DFT results

With DFT-LDA, we obtain for monoclinic CsH5Na4 (C2/m, monoclinic) a mean electron mass of 0.70 m_e.
Calculations on monoclinic Mo2S3Te (Pm, monoclinic) with rVV10 yield a mean electron mass of 0.72 m_e.
With TASK, we obtain for cubic K6OTe2 (Fm-3m, cubic) a mean electron mass of 0.46 m_e.
Calculations on tetragonal CdSTe4Zn4 (I-4, tetragonal) with DFT-LDA yield a mean electron mass of 0.09 m_e.
With DFT-LDA, we obtain for CaAg2Te2 (P-3m1) a mean electron mass of 0.11 m_e.
Calculations on MgZn3Se2Te2 (C2) with r2SCAN meta-GGA yield a mean electron mass of 0.14 m_e.
Calculations on Na2MgH4 (I4/mmm) with r2SCAN meta-GGA (remark: doubtful) yield a mean electron mass of 0.59 m_e.
Calculations on Al5P4As (I-4) with DFT-LDA (remark: doubtful) yield a mean electron mass of 0.31 m_e.
With DFT (PBEsol), we obtain for rhombohedral Cs2F6RbRh (R-3, rhombohedral) a mean electron mass of 1.91 m_e.
With r2SCAN+rVV10, we obtain for monoclinic PtS3Se3Sn2 (Cm, monoclinic) a mean electron mass of 0.76 m_e.
With r2SCAN meta-GGA, we obtain for rhombohedral B2InLuO6 (R-3, rhombohedral) a mean electron mass of 0.55 m_e.
Calculations on trigonal AsMg2PSr (P-3m1, trigonal) (2/2 SL) with PBEsol+D3 yield a mean electron mass of 0.37 m_e.
With DFT (PBEsol), we obtain for monoclinic GaInMg4N8Nb2 (Pm, monoclinic) a mean electron mass of 1.46 m_e.
With HSE06+D3(BJ), we obtain for monoclinic Br6F3LuY2 (C2/m, monoclinic) a mean electron mass of 0.66 m_e.
With AM05, we obtain for K2Na2MgZn3P4 (Fmm2) a mean electron mass of 0.15 m_e.
Calculations on rhombohedral Br6CaMgTl2 (R-3, rhombohedral) with r2SCAN meta-GGA yield a mean electron mass of 0.60 m_e.
Calculations on rhombohedral cesium trifluoride (R-3m, rhombohedral) with WC (remark: doubtful) yield a mean electron mass of 1.89 m_e.
Calculations on trigonal CdCl6KTl (P312, trigonal) with r2SCAN+SOC yield a mean electron mass of 0.92 m_e.
With r2SCAN+D3(BJ)-ATM, we obtain for tetragonal Ca5Se4Te (I4/m, tetragonal) (remark: doubtful) a mean electron mass of 0.39 m_e.
Calculations on O3-type sodium cobalt oxide with mBJ yield a mean electron mass of 1.78 m_e.
Calculations on monoclinic BiS4Sb3Te2 (Pm, monoclinic) with optB86b-vdW yield a mean electron mass of 0.17 m_e.
Calculations on tetragonal scandium niobate (I4_1/a, tetragonal) with mBEEF yield a mean electron mass of 1.95 m_e.
Calculations on orthorhombic GeSeSnTe (Pmn2_1, orthorhombic) with optB86b-vdW yield a mean electron mass of 0.24 m_e.
Calculations on MgHgZn2Te4 (I-42m) with HSE06 hybrid DFT yield a mean electron mass of 0.12 m_e.
With r2SCAN+D3(BJ)-ATM, we obtain for tetragonal GeMg2Sb4Si (I-4, tetragonal) a mean electron mass of 0.37 m_e.
Calculations on tetragonal GaI4Na (I-4, tetragonal) with DFT (PBEsol) yield a mean electron mass of 1.21 m_e.
Calculations on Li2InAlSe4 (I-4) with DFT (PBEsol) yield a mean electron mass of 0.25 m_e.
With r2SCAN meta-GGA, we obtain for trigonal As2S6Sn3 (P-3, trigonal) (remark: doubtful) a mean electron mass of 0.40 m_e.
Calculations on monoclinic lithium hexafluoroarsenate (C2/m, monoclinic) with TASK yield a mean electron mass of 2.16 m_e.
Calculations on monoclinic Au2CaS3SnTe (Cm, monoclinic) with DFT (PBEsol) yield a mean electron mass of 0.21 m_e.
Calculations on triclinic Br2GaI (P-1, triclinic) with DFT-LDA yield a mean electron mass of 0.75 m_e.
With DFT-LDA, we obtain for rhombohedral AlRhS6Sc2 (R-3, rhombohedral) a mean electron mass of 1.24 m_e.